cubic CdHg3O4 (P-43m, #215) | HSE06 with spin-orbit coupling | band gap by HSE06 with spin-orbit coupling: 0.11 eV | inversion energy by HSE06 (negative if inverted): -0.67 eV
trigonal GeSbSe (P-3m1, #164) | HSE06 with spin-orbit coupling | band gap by HSE06 with spin-orbit coupling: 0.00 eV | inversion energy by HSE06 (negative if inverted): -0.96 eV | topological band gap by HSE06: 0.00 eV
PtSnSb2 (P-1) | HSE06 with spin-orbit coupling | band gap by HSE06 with spin-orbit coupling: 0.00 eV | inversion energy by HSE06 (negative if inverted): -0.93 eV | topological band gap by HSE06: 0.00 eV
hexagonal As2BaIn2 (P6_3/mmc, #194) | HSE06 with spin-orbit coupling | band gap by HSE06 with spin-orbit coupling: 0.27 eV | inversion energy by HSE06 (negative if inverted): 0.27 eV
rhombohedral Bi2PbSe2Te2 (R-3m, #166) | HSE06 with spin-orbit coupling | band gap by HSE06 with spin-orbit coupling: 0.13 eV | inversion energy by HSE06 (negative if inverted): -0.13 eV
PbSb2Te4 (R-3m) | HSE06 with spin-orbit coupling | band gap by HSE06 with spin-orbit coupling: 0.17 eV | inversion energy by HSE06 (negative if inverted): -0.19 eV | topological band gap by HSE06: 0.17 eV
Bi4Po2S (R-3m) | HSE06 with spin-orbit coupling | band gap by HSE06 with spin-orbit coupling: 0.00 eV | inversion energy by HSE06 (negative if inverted): -0.44 eV | topological band gap by HSE06: 0.00 eV
trigonal Ba5Li2Na2Pb2Sb4 (P-3m1, #164) | HSE06 with spin-orbit coupling | band gap by HSE06 with spin-orbit coupling: 0.24 eV
tetragonal Hg2PtSe4Sn (I-4, #82) | HSE06 with spin-orbit coupling | band gap by HSE06 with spin-orbit coupling: 0.00 eV | topological band gap by HSE06: 0.00 eV
Sn2S (Imma) | HSE06 with spin-orbit coupling | band gap by HSE06 with spin-orbit coupling: 0.35 eV | inversion energy by HSE06 (negative if inverted): 0.65 eV | topological band gap by HSE06: 0.00 eV
HgSe (P-3m1) | HSE06 with spin-orbit coupling | band gap by HSE06 with spin-orbit coupling: 0.06 eV | inversion energy by HSE06 (negative if inverted): 0.17 eV | topological band gap by HSE06: 0.00 eV
tetragonal Bi2CaSn (I-42d, #122) | HSE06 with spin-orbit coupling | band gap by HSE06 with spin-orbit coupling: 0.08 eV | inversion energy by HSE06 (negative if inverted): -0.23 eV | topological band gap by HSE06: 0.08 eV
hexagonal PbSr2 (P6_3/mmc, #194) | HSE06 with spin-orbit coupling | band gap by HSE06 with spin-orbit coupling: 0.00 eV | inversion energy by HSE06 (negative if inverted): -1.41 eV | topological band gap by HSE06: 0.00 eV
HgTe (P42/mnm) | HSE06 with spin-orbit coupling | band gap by HSE06 with spin-orbit coupling: 0.00 eV | inversion energy by HSE06 (negative if inverted): -0.22 eV | topological band gap by HSE06: 0.00 eV
SrBi3 (C2/m) | HSE06 with spin-orbit coupling | band gap by HSE06 with spin-orbit coupling: 0.00 eV | inversion energy by HSE06 (negative if inverted): -1.21 eV | topological band gap by HSE06: 0.00 eV
rhombohedral BaBi2K2 (R-3m, #166) | HSE06 with spin-orbit coupling | band gap by HSE06 with spin-orbit coupling: 0.00 eV | inversion energy by HSE06 (negative if inverted): -0.71 eV